Calculated properties

r²SCAN run on Sc₄Al₃N₇ (C2/m, monoclinic), Zn at the Al position (site 1 of 2), site fraction 1/9 finished: substitution energy E_sub = 3.90 eV
HSE run on TiSn₂PtSe₈ (P3m1, trigonal), neutral Se vacancy (site 7 of 8), supercell size: 36 atoms finished: calculated widest band gap in the vicinity of the Fermi level = 0.440 eV, calculated energy gap between occupied and unoccupied states = 0.440 eV
HSE03 run on Ag3SiTe4 (Pmn21), (110) surface, 11.3 Å film finished: calculated band gap E_g = 0.00 eV
AM05 run on MgMoN₂ (P6₃/mmc, hexagonal), As at the Mg position, site fraction 1/8 finished: substitution energy E_sub = 6.00 eV
GGA-PBEsol run on CdZnS₂ (Pmn2₁, orthorhombic) finished: volume = 21.8 Å3/atom
BEEF-vdW run on Ca₂MgAg₃ (P-3m1, trigonal), (10-10) slab, d_slab = 13.0 Å finished: calculated band gap E_g = 0.00 eV
PBEsol+DMFT run on orthorhombic MnAl₆ finished: largest local d moment surviving at long times in the paramagnet = 0.242 μB, max. instantaneous d moment = 1.886 μB, quasiparticle mass renormalisation = 1.208
r2SCAN+rVV10 run on TaNb14Rh (P4/mmm), neutral Nb vacancy (site 1 of 5), 32-atom cell, from the pure elements finished: formation energy = 3.50 eV
LDA run on Hf₈FeCoZn₂ (I4/mmm, tetragonal) finished: density of states N(E) averaged over approximately E_F ± 0.4 eV = 0.827 states/eV per atom, spin polarization near the Fermi level = -4.27 %, largest single-site spin moment (m_max) = 0.573 μB
GGA-PBEsol run on SrV₃O₇ (Pmmn, orthorhombic), P at the O position (2-fold site), site fraction 1/28 finished: substitution energy E_sub = 4.86 eV
optPBE-vdW run on TiAg₂Cu₃Al₄ (Cm, monoclinic), (010) slab, d_slab = 8.3 Å finished: density of states N(E) averaged over approximately E_F ± 0.2 eV = 0.509 states/eV per atom
HSE run on CdHgZn₃Te₅ (Cm, monoclinic), (010) slab, d_slab = 8.8 Å finished: calculated smallest direct gap = 2.188 eV